Compound, Symmetry, Theory, Average distance from Rb to its 4 nearest neighbors [Å]
monoclinic Rb4RhO4, "C2/m, monoclinic", HSE06 hybrid DFT, 2.846